Calculated properties

When AuGeSb (F-43m) is calculated with LDA, the density of states within about 0.2 eV of the Fermi level is 0.268 states/eV per atom and the mean Fermi velocity is 7.881 10⁵ m/s.
When monoclinic VRe (P2_1/m) (shear strain of +3% between the [010] and [100] directions) is calculated with TPSS, the density of states within about 0.2 eV of the Fermi level is 0.589 states/eV per atom and the mean Fermi velocity is 5.257 10⁵ m/s.
We ran PET-OMat-S (machine-learned potential) on cubic PuMg2 (Fd-3m) and found that its bulk modulus is 37 GPa.
When tetragonal W3Al (P4/mmm) is calculated with LDA (remark: doubtful), the mean Fermi velocity is 3.630 10⁵ m/s.
When hexagonal RuGa2Al6 (P-62m) is calculated with PBEsol, the elastic constant C33 is 130.5 GPa, the elastic constant C44 is 48.19 GPa, the Poisson's ratio (Hill average) is 0.274, the longitudinal speed of sound in a polycrystal is 5.987 km/s, the transverse speed of sound in a polycrystal is 3.343 km/s and the elastic Debye temperature is 441.3 K.
We ran PET-OMat-S+D3(BJ) (machine-learned potential) on triclinic C10H6N2O4 (P-1) (remark: without LO-TO splitting) and found that its top optical phonon is 3201 cm-1.
When hexagonal ordered Cs2KSb0.5P0.5 (P-6m2) is calculated with SCAN, the mean electron mass is 0.20 m_e.
We ran LDA on monoclinic CaNb2O6 (C2/m) and found that its mean electron mass is 1.13 m_e.
When tetragonal ZrNb4Co (P4/mmm) is calculated with r2SCAN+rVV10, the density of states within about 0.2 eV of the Fermi level is 1.223 states/eV per atom.
When orthorhombic CuNiSbS3 (P2_12_12_1) is calculated with HSE06, the calculated smallest direct gap is 1.424 eV.
We ran PBEsol on tetragonal LaNiSi (I4_1md) and found that its density of states within about 0.2 eV of the Fermi level is 0.765 states/eV per atom.
We ran PBEsol on orthorhombic PdGe2 (Cmce) and found that its energy of formation is -0.29 eV/atom.